First-principles data

## an O vacancy near the interface of amorphous Y2O3 on amorphous SiO2, 1.3 Å into the amorphous Y2O3 from interface 1, total charge 0, reaction: among the atoms of the O vacancy + H2, a step that breaks Y-O, Y-H, Y-O and Y-H and forms Y-H, Y-O, Y-H and Y-H
RPBE results
remark: one path at one site in one model; an end point may not be fully relaxed; the path dips below its end; not checked against measurements
energy change from the isolated neutral site and gaseous H$_2$ to the final state: -1.24 eV

## monoclinic HfO2(001) between Ti3AlC(001) electrodes, Ti atom (bonded to 2 C at 2.02 Å, 1 F at 2.14 Å and 2 Al at 2.77 to 2.88 Å; bonded to the added F; 2.1 Å into the electrode from the electrode's other outer plane) at interstitial F (4.1 Å into the electrode from the electrode's outer plane) in a stack
r2SCAN ΔSCF results
remark: atoms' shifts narrowly missed their lab check; one small model of the interface; the stack's own moments are left out
change in the same atom's Ti 2p binding energy on introducing the defect: 0.24 eV

## W (bcc) sigma-5 (310)[001] symmetric tilt boundary containing Mg, A = 0.79 nm² per solute
RPBE results
remark: only its sign in r2SCAN was checked against measurements
solute-induced change in the work of separation per solute atom in the Rice-Wang model, lowest-energy site on either fracture surface (negative = embrittling): -2.39 eV

## a single Pt adatom on monolayer 1T-PtSe2
transition-state theory on rev-vdW-DF2 with r2SCAN+rVV10's prefactor results
remark: the same calculation in r2SCAN+rVV10 missed its lab check on barriers
adatom hop rate per path along the easy diffusion direction at 25 °C: 4.6e+10 s⁻¹

## the reaction Ru(acac)3* → Ru(CH3C(O)CHC(CH2)O)(acac)2* + H* on Ru(10-15) precovered with 10.6 B per nm², 1.69 nm² cell, acac: acetylacetonate
harmonic transition-state theory on rev-vdW-DF2 results
remark: this method missed its lab check on clean surfaces' barriers; the surface itself rearranges; the search may have missed a lower arrangement of the layer; may be too fast, as any rise to the separated fragments isn't counted
log10 of the reactive sticking coefficient at 300 °C: 0.0

## AlN, Be-Li pair (BeAl–LiAl), charge -1, spin 1, about C1 symmetry, nucleus: Al with 4 N at 1.85 to 1.92 Å, 3.09 Å from the atom with the most spin
r2SCAN on HSE06 geometries results
remark: the sign means little, as η is near 1
²⁷Al nuclear quadrupole coupling constant (NQCC): 6.23 MHz

## an extra Mn atom in amorphous HfO2, charge +1, Fermi level at mid-gap, mean over cells' lowest sites
HSE06 on r2SCAN geometries results
remark: not checked against measurements; a learned potential made the glass; an electronic state is unsure; the glass settled further in some cells; charge or spin leaves the guest in some cells
solution energy relative to an isolated Mn atom: -2.58 eV

## hydroxyl-covered m-HfO$_2$(-111) with terminal OH at 2.3/nm², bridging OH at 2.3/nm² and H$_2$O at 2.3/nm², N atom (in C6H19HfN3; bonded to 2 C and Hf) of reacted Hf(NMe2)4 (split into C6H19HfN3 (with H from the slab, on Hf and O) and C2H7N (with H from the slab, with no bond to the surface)), surface concentration Γ = 0.76 nm⁻²
r2SCAN ΔSCF on r2SCAN+rVV10 geometries results
remark: its lab check passed, but had no case like this; other products may be lower
E$_B$(N 1s) (adsorbate-free surface E$_{vac}$ = 0, calibrated to one experimental line): 402.43 eV